Computed values

DFT (r2SCAN) gives W$_{3}$O$_{8}$ in Cmmm a D$_{calc}$ of 8.98 g/cm³, an energy relative to the most stable decomposition products of 54 meV per atom, a cohesive energy (E$_{coh}$) of 6.47 eV per atom and a density of states at the Fermi energy of 0.25 per eV per atom.
optB86b-vdW predicts that SrPdZrSe$_{3}$ in Cmcm has a D$_{calc}$ of 6.43 g/cm³ and an energy relative to the most stable decomposition products of 33 meV per atom.
r²SCAN+U gives CoNbCl$_{6}$ in P312 a D$_{calc}$ of 2.87 g/cm³ and an energy relative to the most stable decomposition products of 39 meV per atom.
DFT (PBE) predicts that the Ce-Pd-Bi compound CePd₆Bi in Fm-3m has a D$_{calc}$ of 11.45 g/cm³, an energy relative to the most stable decomposition products of 44 meV per atom, a cohesive energy (E$_{coh}$) of 4.13 eV per atom and a density of states at the Fermi energy of 1.04 per eV per atom.
DFT (PBE) predicts that CsAl(OH)4 in P4/n has a D$_{calc}$ of 2.77 g/cm³, an energy relative to the most stable decomposition products of -3 meV per atom and a cohesive energy (E$_{coh}$) of 4.22 eV per atom.
r²SCAN+rVV10 gives Cs$_{2}$SiH$_{2}$Br$_{4}$ in P4/mmm a D$_{calc}$ of 3.51 g/cm³ and a cohesive energy (E$_{coh}$) of 3.02 eV per atom.
r²SCAN+rVV10 gives RbAg in Fm-3m a D$_{calc}$ of 3.57 g/cm³ and a cohesive energy (E$_{coh}$) of 1.71 eV per atom.
r²SCAN+rVV10 predicts that KTh$_{2}$SbSe$_{3}$ in Cc has a D$_{calc}$ of 7.42 g/cm³, an energy relative to the most stable decomposition products of 108 meV per atom and a cohesive energy (E$_{coh}$) of 5.12 eV per atom.
r²SCAN+rVV10 predicts that CsAgSe in Pnma has a D$_{calc}$ of 4.33 g/cm³, an energy relative to the most stable decomposition products of 34 meV per atom and a cohesive energy (E$_{coh}$) of 2.99 eV per atom.
DFT (PBE) predicts that UGeN in Cmcm has a D$_{calc}$ of 10.77 g/cm³, an energy relative to the most stable decomposition products of -30 meV per atom, a cohesive energy (E$_{coh}$) of 6.02 eV per atom and a density of states at the Fermi energy of 1.24 per eV per atom.
DFT (PBE) predicts that Li$_{2}$Pd in P6/mmm has a D$_{calc}$ of 4.71 g/cm³, an energy relative to the most stable decomposition products of -29 meV per atom, a cohesive energy (E$_{coh}$) of 2.69 eV per atom and a density of states at the Fermi energy of 0.24 per eV per atom.
DFT (r2SCAN) predicts that TiP$_{2}$Se$_{3}$S$_{3}$ in P1 has a D$_{calc}$ of 3.20 g/cm³, an energy relative to the most stable decomposition products of 13 meV per atom and a cohesive energy (E$_{coh}$) of 3.70 eV per atom.
r²SCAN+rVV10 predicts that MgMn4Te5 in C2221 has a D$_{calc}$ of 5.96 g/cm³, an energy relative to the most stable decomposition products of 20 meV per atom and a cohesive energy (E$_{coh}$) of 3.45 eV per atom.
DFT (r2SCAN) gives MgZrRuIn in F-43m a D$_{calc}$ of 7.59 g/cm³, a cohesive energy (E$_{coh}$) of 4.29 eV per atom and a density of states at the Fermi energy of 1.28 per eV per atom.
r²SCAN+rVV10 predicts that InCrBr$_{3}$ in P2$_{1}$/c has a D$_{calc}$ of 4.80 g/cm³, an energy relative to the most stable decomposition products of 3 meV per atom and a cohesive energy (E$_{coh}$) of 3.05 eV per atom.
DFT (PBE) predicts that Cu$_{2}$B$_{2}$S$_{3}$ in C2/m has a D$_{calc}$ of 4.00 g/cm³, an energy relative to the most stable decomposition products of 60 meV per atom and a cohesive energy (E$_{coh}$) of 4.35 eV per atom.